First-principles data

amorphous oxide of In and Ga in the atomic ratio 1:1, In atom (neighbours O at 2.05, 2.11, 2.24 and 2.26 Å; nearest metal Ga at 2.93 Å; 1.87 Å from the defect) with the most spin in its sphere at an O vacancy (charge +1; the missing O was bonded to 3 In and 1 Ga; nearest metals In at 1.9 Å, In at 2.1 Å, Ga at 2.4 Å, In at 2.6 Å and In at 3.8 Å); DFT-r2SCAN (remark: not checked against measurements; a learned potential made the glass; this method's Ga and In couplings were 30 to 70% too small in two measured radicals; the isotropic part lacks core polarization; this form is never the stable one in HSE06); Fermi contact term for ¹¹⁵In: 3126 MHz; principal value of A(¹¹⁵In) with the smallest magnitude: 3034 MHz; second-strongest principal hyperfine coupling to the indium-115 nucleus: 3037 MHz; ¹¹⁵In A-tensor principal value (largest by absolute value): 3307 MHz
amorphous InGaZnO4, In atom (neighbours O at 2.08, 2.09, 2.17, 2.22, 2.25 and 2.29 Å; nearest metal Zn at 3.13 Å; 5.13 Å from the defect) at interstitial H (charge 0; as H on metal; nearest metals Zn at 1.7 Å, Zn at 1.7 Å, Ga at 3.1 Å, Ga at 3.2 Å and Zn at 3.4 Å); LAK on r2SCAN geometries (remark: a learned potential made the glass; the structure isn't a minimum in HSE06; the isotropic part lacks core polarization; this form is never the stable one in HSE06); Fermi contact term for ¹¹⁵In: -27.6 MHz; principal value of A(¹¹⁵In) with the smallest magnitude: -26.8 MHz; second-strongest principal hyperfine coupling to the indium-115 nucleus: -27.7 MHz; ¹¹⁵In A-tensor principal value (largest by absolute value): -28.2 MHz
amorphous In-Ga-Zn oxide (In:Ga:Zn = 4:1:1), In atom (neighbours O at 2.08, 2.12, 2.22, 2.27 and 2.32 Å; nearest metal In at 2.83 Å; 1.8 Å from the defect) with the most spin in its sphere at an O vacancy (charge +1; the missing O was bonded to 3 In; nearest metals In at 1.8 Å, In at 2.3 Å, In at 2.7 Å, In at 3.8 Å and In at 3.9 Å); DFT-r2SCAN (remark: not checked against measurements; a learned potential made the glass; it may ionize in a larger cell; this method's Ga and In couplings were 30 to 70% too small in two measured radicals; the isotropic part lacks core polarization; this form is never the stable one in HSE06); Fermi contact term for ¹¹⁵In: 1594 MHz; principal value of A(¹¹⁵In) with the smallest magnitude: 1549 MHz; second-strongest principal hyperfine coupling to the indium-115 nucleus: 1550 MHz; ¹¹⁵In A-tensor principal value (largest by absolute value): 1682 MHz
amorphous mixed oxide of indium, gallium and zinc in the atomic proportions 1:4:1, In atom (neighbours O at 2.13, 2.29, 2.31 and 2.32 Å; nearest metal Ga at 3.14 Å; 1.23 Å from the defect) with the most spin in its sphere at an O vacancy (charge +1; the missing O was bonded to 1 In and 2 Ga; nearest metals In at 1.2 Å, Ga at 2.6 Å, Ga at 3.1 Å, Ga at 3.3 Å and Zn at 3.4 Å); DFT-r2SCAN (remark: not checked against measurements; a learned potential made the glass; this method's Ga and In couplings were 30 to 70% too small in two measured radicals; the isotropic part lacks core polarization; this form is never the stable one in HSE06); Fermi contact term for ¹¹⁵In: 8301 MHz; principal value of A(¹¹⁵In) with the smallest magnitude: 8219 MHz; second-strongest principal hyperfine coupling to the indium-115 nucleus: 8226 MHz; ¹¹⁵In A-tensor principal value (largest by absolute value): 8458 MHz
amorphous In-Ga-Zn oxide (In:Ga:Zn = 1:2:1), In atom (neighbours O at 2.03, 2.13, 2.13 and 2.22 Å; nearest metal Ga at 2.93 Å; 2.25 Å from the defect) at an O vacancy (charge +1; the missing O was bonded to 2 In and 1 Ga; nearest metals Ga at 1.9 Å, In at 2.2 Å, In at 2.3 Å, Zn at 2.9 Å and In at 3.7 Å); LAK on r2SCAN geometries (remark: not checked against measurements; a learned potential made the glass; the isotropic part lacks core polarization; this form is never the stable one in HSE06); Fermi contact term for ¹¹⁵In: 409 MHz; principal value of A(¹¹⁵In) with the smallest magnitude: 385 MHz; second-strongest principal hyperfine coupling to the indium-115 nucleus: 387 MHz; ¹¹⁵In A-tensor principal value (largest by absolute value): 454 MHz
amorphous mixed oxide of indium, gallium and zinc in the atomic proportions 3:1:1, In atom (neighbours O at 2.05, 2.12, 2.18 and 2.19 Å; H at 1.72 Å; nearest metal In at 3.02 Å; 1.72 Å from the defect) at an O vacancy holding one H (charge 0; as H on metal; the missing O was bonded to 3 In and 1 Ga; nearest metals Ga at 1.6 Å, In at 2.3 Å, In at 2.5 Å, In at 3.6 Å and Ga at 3.8 Å); DFT-r2SCAN (remark: not checked against measurements; a learned potential made the glass; it may ionize in a larger cell; this method's Ga and In couplings were 30 to 70% too small in two measured radicals; the isotropic part lacks core polarization; this form is never the stable one in HSE06); Fermi contact term for ¹¹⁵In: -126 MHz; principal value of A(¹¹⁵In) with the smallest magnitude: -112 MHz; second-strongest principal hyperfine coupling to the indium-115 nucleus: -131 MHz; ¹¹⁵In A-tensor principal value (largest by absolute value): -136 MHz
amorphous mixed oxide of indium, gallium and zinc in the atomic proportions 2:1:1, In atom (neighbours O at 2.06, 2.07, 2.08, 2.13 and 2.50 Å; nearest metal Ga at 3.11 Å; 2.34 Å from the defect) at an O vacancy (charge +1; the missing O was bonded to 3 In and 1 Zn; nearest metals In at 2.0 Å, Zn at 2.1 Å, In at 2.3 Å, In at 2.3 Å and In at 3.7 Å); DFT-r2SCAN (remark: not checked against measurements; a learned potential made the glass; it may ionize in a larger cell; this method's Ga and In couplings were 30 to 70% too small in two measured radicals; the isotropic part lacks core polarization; this form is never the stable one in HSE06); Fermi contact term for ¹¹⁵In: 302 MHz; principal value of A(¹¹⁵In) with the smallest magnitude: 293 MHz; second-strongest principal hyperfine coupling to the indium-115 nucleus: 294 MHz; ¹¹⁵In A-tensor principal value (largest by absolute value): 320 MHz
amorphous oxide of In and Ga in the atomic ratio 1:5, In atom (neighbours O at 2.09, 2.12, 2.18, 2.23 and 2.28 Å; nearest metal Ga at 3.13 Å; 6.49 Å from the defect) at an O vacancy holding one H (charge 0; as H on metal; the missing O was bonded to 3 Ga; nearest metals Ga at 1.7 Å, Ga at 1.8 Å, Ga at 2.2 Å, Ga at 3.4 Å and Ga at 3.5 Å); DFT-r2SCAN (remark: not checked against measurements; a learned potential made the glass; it may ionize in a larger cell; this method's Ga and In couplings were 30 to 70% too small in two measured radicals; the isotropic part lacks core polarization; this form is never the stable one in HSE06); Fermi contact term for ¹¹⁵In: 210 MHz; principal value of A(¹¹⁵In) with the smallest magnitude: 209 MHz; second-strongest principal hyperfine coupling to the indium-115 nucleus: 209 MHz; ¹¹⁵In A-tensor principal value (largest by absolute value): 212 MHz
amorphous mixed oxide of indium, gallium and zinc in the atomic proportions 2:1:3, In atom (neighbours O at 2.08, 2.08, 2.12, 2.15 and 2.33 Å; nearest metal Ga at 3.00 Å; 4.99 Å from the defect) at an O vacancy (charge +1; the missing O was bonded to 1 In and 2 Zn; nearest metals Zn at 1.5 Å, In at 2.0 Å, Zn at 2.6 Å, Zn at 3.3 Å and Zn at 3.4 Å); DFT-r2SCAN (remark: not checked against measurements; a learned potential made the glass; it may ionize in a larger cell; this method's Ga and In couplings were 30 to 70% too small in two measured radicals; the isotropic part lacks core polarization; this form is never the stable one in HSE06); Fermi contact term for ¹¹⁵In: 103 MHz; principal value of A(¹¹⁵In) with the smallest magnitude: 101 MHz; second-strongest principal hyperfine coupling to the indium-115 nucleus: 102 MHz; ¹¹⁵In A-tensor principal value (largest by absolute value): 107 MHz
amorphous In-Ga-Zn oxide (In:Ga:Zn = 1:3:6), In atom (neighbours O at 2.08, 2.15, 2.17, 2.17 and 2.25 Å; nearest metal Zn at 3.04 Å; 5.01 Å from the defect) at an O vacancy (charge +1; the missing O was bonded to 1 In and 2 Zn; nearest metals In at 2.0 Å, Zn at 2.5 Å, Zn at 2.9 Å, Zn at 2.9 Å and Zn at 3.0 Å); HSE06 on r2SCAN geometries (remark: not checked against measurements; a learned potential made the glass; it may ionize in a larger cell; this method's Ga and In couplings were 30 to 70% too small in two measured radicals; the isotropic part lacks core polarization; this form is never the stable one in HSE06); Fermi contact term for ¹¹⁵In: 243 MHz; principal value of A(¹¹⁵In) with the smallest magnitude: 236 MHz; second-strongest principal hyperfine coupling to the indium-115 nucleus: 236 MHz; ¹¹⁵In A-tensor principal value (largest by absolute value): 257 MHz
amorphous In-Ga-Zn oxide (In:Ga:Zn = 4:2:3), In atom (neighbours O at 2.05, 2.08, 2.11, 2.20 and 2.22 Å; H at 2.18 Å; nearest metal Ga at 3.23 Å; 2.18 Å from the defect) at interstitial H (charge 0; as H on metal; nearest metals In at 2.0 Å, In at 2.2 Å, Ga at 2.3 Å, In at 2.5 Å and In at 3.3 Å); DFT-r2SCAN (remark: a learned potential made the glass; this method's Ga and In couplings were 30 to 70% too small in two measured radicals; the isotropic part lacks core polarization; this form is never the stable one in HSE06); Fermi contact term for ¹¹⁵In: -162 MHz; principal value of A(¹¹⁵In) with the smallest magnitude: -159 MHz; second-strongest principal hyperfine coupling to the indium-115 nucleus: -161 MHz; ¹¹⁵In A-tensor principal value (largest by absolute value): -168 MHz
amorphous In-Ga-Zn oxide (In:Ga:Zn = 5:1:6), In atom (neighbours O at 2.08, 2.10, 2.12, 2.17 and 2.18 Å; nearest metal In at 3.09 Å; 4.69 Å from the defect) at an O vacancy (charge +1; the missing O was bonded to 4 Zn; nearest metals Zn at 1.8 Å, Zn at 1.8 Å, Zn at 1.9 Å, Zn at 2.1 Å and Ga at 3.4 Å); LAK on r2SCAN geometries (remark: not checked against measurements; a learned potential made the glass; it may ionize in a larger cell; the isotropic part lacks core polarization; this form is never the stable one in HSE06); Fermi contact term for ¹¹⁵In: 99.0 MHz; principal value of A(¹¹⁵In) with the smallest magnitude: 95.0 MHz; second-strongest principal hyperfine coupling to the indium-115 nucleus: 95.0 MHz; ¹¹⁵In A-tensor principal value (largest by absolute value): 105 MHz
amorphous In-Ga-Zn oxide (In:Ga:Zn = 3:2:1), In atom (neighbours O at 2.11, 2.12, 2.17, 2.17 and 2.21 Å; nearest metal Ga at 3.06 Å; 2.15 Å from the defect) at an O vacancy (charge +1; the missing O was bonded to 1 In and 2 Ga; nearest metals In at 2.1 Å, Ga at 2.2 Å, Ga at 2.4 Å, Ga at 3.2 Å and In at 3.8 Å); DFT-r2SCAN (remark: not checked against measurements; a learned potential made the glass; this method's Ga and In couplings were 30 to 70% too small in two measured radicals; the isotropic part lacks core polarization; this form is never the stable one in HSE06); Fermi contact term for ¹¹⁵In: 103 MHz; principal value of A(¹¹⁵In) with the smallest magnitude: 98.0 MHz; second-strongest principal hyperfine coupling to the indium-115 nucleus: 99.0 MHz; ¹¹⁵In A-tensor principal value (largest by absolute value): 114 MHz
amorphous In-Ga-Zn oxide (In:Ga:Zn = 2:1:2), metal with the most spin at an O vacancy (charge +1); LAK on r2SCAN geometries (remark: not checked against measurements; a learned potential made the glass; the isotropic part lacks core polarization; such forms are almost never the stable ones; most sites may ionize in a larger cell); isotropic ¹¹⁵In hyperfine coupling (mean over 7 sites where that is In): 3232 MHz; lowest ¹¹⁵In Fermi contact hyperfine coupling over 7 sites where the metal in question is In: 1748 MHz; maximum isotropic ¹¹⁵In hyperfine coupling constant among 7 sites where that atom is In: 4797 MHz; scatter (1σ) of the isotropic ¹¹⁵In hyperfine coupling (over 7 sites where that is In): 998 MHz; isotropic ⁶⁷Zn hyperfine coupling (mean over 5 sites where that is Zn): 332 MHz; isotropic ⁶⁷Zn hyperfine coupling (lowest of 5 sites where that is Zn): 223 MHz
amorphous oxide of In and Zn in the atomic ratio 5:1, In atom (neighbours O at 2.07, 2.11, 2.11, 2.18, 2.40 and 2.44 Å; nearest metal In at 3.12 Å; 4.98 Å from the defect) at an O vacancy holding one H (charge 0; as H on metal; the missing O was bonded to 3 In and 1 Zn; nearest metals Zn at 2.1 Å, In at 2.1 Å, In at 2.2 Å, In at 2.4 Å and In at 3.4 Å); HSE06 on r2SCAN geometries (remark: not checked against measurements; a learned potential made the glass; it may ionize in a larger cell; this method's Ga and In couplings were 30 to 70% too small in two measured radicals; the isotropic part lacks core polarization; this form is never the stable one in HSE06); Fermi contact term for ¹¹⁵In: 63.4 MHz; principal value of A(¹¹⁵In) with the smallest magnitude: 61.9 MHz; second-strongest principal hyperfine coupling to the indium-115 nucleus: 62.0 MHz; ¹¹⁵In A-tensor principal value (largest by absolute value): 66.4 MHz
amorphous oxide of In and Ga in the atomic ratio 1:2, In atom (neighbours O at 2.05, 2.12, 2.18, 2.21, 2.30 and 2.55 Å; nearest metal Ga at 3.15 Å; 5.31 Å from the defect) at an O vacancy holding one H (charge 0; as H on metal; the missing O was bonded to 1 In and 3 Ga; nearest metals Ga at 2.1 Å, In at 2.1 Å, Ga at 2.3 Å, Ga at 2.4 Å and Ga at 3.3 Å); DFT-r2SCAN (remark: not checked against measurements; a learned potential made the glass; this method's Ga and In couplings were 30 to 70% too small in two measured radicals; the isotropic part lacks core polarization; this form is never the stable one in HSE06); Fermi contact term for ¹¹⁵In: 29.6 MHz; principal value of A(¹¹⁵In) with the smallest magnitude: 28.3 MHz; second-strongest principal hyperfine coupling to the indium-115 nucleus: 28.5 MHz; ¹¹⁵In A-tensor principal value (largest by absolute value): 31.9 MHz